DFT results

At the r2SCAN meta-GGA level, Bi2Pd3Sb (space group Cmcm) shows a N_4d(EF) of Pd in states/(eV·Pd atom) of 0.26, a N_6s(EF) of Bi in states/(eV·Bi atom) of 0.063, a N_6p(EF) of Bi in states/(eV·Bi atom) of 0.51, a N_5s(EF) of Sb in states/(eV·Sb atom) of 0.074 and a N_5p(EF) of Sb in states/(eV·Sb atom) of 0.49. At the r2SCAN meta-GGA level, AgRhCa2 (space group P4/mmm) shows a N_3d(EF) of Ca in states/(eV·Ca atom) of 0.20, a N_4d(EF) of Rh in states/(eV·Rh atom) of 0.38 and a N_4d(EF) of Ag in states/(eV·Ag atom) of 0.019.